Calculated properties

According to B3LYP, Sr2Li2STeF2 (P4mm) has a calculated band gap of 3.72 eV.

According to rVV10, face-centered cubic argon (remark: doubtful: two programs disagree under rVV10) has a volume of 34.6 Å³ per atom.

At the PBEsol+SOC level, MgVO3 (R-3, rhombohedral) (antiferromagnetic order between adjacent (10-10) planes) shows a net magnetic moment of 0.00 μB per atom.

At the AK13 level, In2Ga2Te3Se3 (Cm, monoclinic) (remark: doubtful) shows a mean electronic relative permittivity of 7.760 and a long-wavelength refractive index (mean over directions) of 2.786.

At the MS2 level, magnesium orthosilicate (Mg2SiO4) (P-3m1, trigonal) (under biaxial strain of -2.4% in the (0001) plane, other dimensions fixed) shows a calculated band gap of 5.55 eV. Experiment gives unstrained Mg2SiO4 (forsterite, Pnma) an optical gap of 7.5 eV (single crystal, onset of absorption, possibly excitonic, band gap may be higher, optical transmission).

At the PET-MAD-S 1.6 (machine-learned potential) level, Hf3Pd2Pb3 (P-62m) shows a bulk modulus of 104 GPa.

According to PBEsol, Ba2PbTe3 (P-3m1, trigonal) (+2% isotropic strain within the (0001) plane) has an energy relative to the unstrained cell of 4.048 meV/atom and a mean in-plane stress, positive in tension of 0.840 GPa.

According to rMS-RPBEl, Ta6ON5 (I4/mmm, tetragonal) has a volume of 12.6 Å³ per atom.

According to PBEsol+DMFT, YNi2B2 (Fddd) has a calculated band gap of 0.00 eV.

At the r2SCAN level, Co5Ni2 (C2/m, monoclinic) shows a density of states within about 0.2 eV of the Fermi level of 0.815 states/eV per atom, a spin polarisation near the Fermi level of -66.16 % and a largest spin moment on one atom of 1.883 μB.

According to PBEsol, BeCd2Se2Te (P3m1) (remark: without LO-TO splitting) has a highest zone-center phonon frequency of 509 cm⁻¹.

According to r2SCAN, PtCu3Al6 (P3m1, trigonal) has a volume of 15.0 Å³ per atom.

According to B1WC, CaReF6 (R-3) (-1.6% uniaxial strain along [0001]) has a net magnetic moment of 0.38 μB per atom.

At the r2SCAN level, SnTiTe4 (P2/m, monoclinic) shows a density of states within about 0.2 eV of the Fermi level of 0.386 states/eV per atom.

According to SevenNet-0 (machine-learned potential), EuMg2Ag4 (I4/mmm) has a lowest optical phonon at the zone centre (negative if imaginary) of 51.32 cm⁻¹.

At the r²SCAN+D3(BJ) level, C10H12N2Te4 (P-1, triclinic) shows a hole mass (harmonic mean over directions) of 1.317 m_e.

At the HSE06+D3 level, C4H6N4O3S2 (P-1) (at 3 GPa) (remark: doubtful) shows a hole mass (harmonic mean over directions) of 5.270 m_e.

At the LDA (VWN) level, MnFeGe (Pmmn, orthorhombic) shows a calculated band gap of 0.00 eV.

At the r2SCAN level, Ti2AlC MAX phase (P63/mmc, hexagonal) (+3% isotropic strain within the (10-10) plane) shows a calculated band gap of 0.00 eV. In the lab, unstrained Ti2AlC (MAX phase, P63/mmc) shows a band gap of 0 eV (a metal, no gap).

According to r²SCAN+rVV10, Ba2CdZnO2S2 (P3m1, trigonal) has an elastic constant C33 of 80.83 GPa, an elastic constant C44 of 28.71 GPa, a Poisson's ratio (Hill average) of 0.328, a longitudinal speed of sound in a polycrystal of 4.295 km/s, a transverse speed of sound in a polycrystal of 2.174 km/s and an elastic Debye temperature of 257.5 K.

According to PET-MAD-S 1.6+D3(BJ) (machine-learned potential), CsNaLiSb (P21/m, monoclinic) (remark: without LO-TO splitting) has a highest zone-center phonon frequency of 496 cm⁻¹.

At the HSE06 level, BaHfN2 (P4/nmm, tetragonal) shows a volume of 17.7 Å³ per atom.

At the HSE06 level, Al7NSb6 (I-4m2) shows a density of 4.345 g/cm³, a mean distance to the nearest neighbour of 2.532 Å, a lattice constant a of 4.181 Å, a lattice constant c of 40.81 Å and a mean distance from the N site to its 4 nearest neighbours of 2.173 Å.

At the HSE06 level, Cd2AlIn3Se8 (R-3m) shows a calculated band gap of 1.31 eV.